Computed values

hydroxylated (0001) surface of α-quartz SiO2 with 9.7 geminal silanol groups nm⁻², etch step (*O)2Si(OH)2 + HF(g) + H2O(g) → (*O)SiF(OH)2 + *OH + H2O(g) (HF breaking the Si-O back bond, with H2O as the proton's relay), surface area of 1.44 nm² per cell
functional: HSE06-D3(BJ)//r2SCAN+rVV10
remark: not checked against measurements
co-adsorption energy of both molecules before reaction (negative if bound): -1.01 eV
reaction energy (from the separated reactants to the separated products): 0.59 eV
reaction energy (from the separated reactants to the separated products, at the best site found): -0.14 eV
reaction energy (from the separated reactants to the adsorbed products, before desorption): -0.02 eV

Si(100)-(2×1):H with one H on each dimer atom, etch step (*Si)SiF3 + HF(g) + H2O(g) → *SiH + H2O(g) + SiF4(g) (HF breaking the last Si-Si back bond, with H2O as the proton's relay; once the site has reacted with 2 HF), surface area of 1.18 nm² per cell
functional: HSE06-D3(BJ)//r2SCAN+rVV10
remark: not checked against measurements
co-adsorption energy of both molecules before reaction (negative if bound): -0.75 eV
reaction energy (from the separated reactants to the separated products): -1.29 eV
reaction energy (from the separated reactants to the adsorbed products, before desorption): -1.80 eV
desorption energy of both gaseous products: 0.51 eV

hydrogen-terminated germanium (110) with one Ge-H bond per top-layer atom, etch step (*Ge)(*GeH)2GeH + H2O(g) + H2O(g) → (*Ge)(*GeH)2Ge(OH) + H2(g) + H2O(g) (H2O replacing H, with a second H2O as the proton's relay), simulation cell of 1.36 nm²
functional: r2SCAN+rVV10
remark: not checked against measurements
co-adsorption energy of both molecules before reaction (negative if bound): -0.53 eV
reaction energy (from the separated reactants to the separated products): -0.05 eV
reaction energy (from the separated reactants to the adsorbed products, before desorption): -0.47 eV
desorption energy of both gaseous products: 0.41 eV